Computed values

A substitutional zinc impurity at the indium site in Pd7In (space group Fm-3m, no. 225) (1 in every 4 substituted) was studied in HSE, where its substitutional energy equals 0.74 eV.